* wurtzite ZnO in P6_3mc, nearest-neighbor Na_{Zn}–S_{O} pair, charge 0, spin 1/2, about C3v symmetry, nucleus: Zn with 4 O at 1.98 Å, 3.15 Å from the atom with the most spin: r²SCAN on HSE06 geometries (remark: this charge is never the stable one) ⁶⁷Zn quadrupolar coupling constant CQ 1.66 MHz, spin-up minus spin-down electron count in the atom's Voronoi cell -0.001 electrons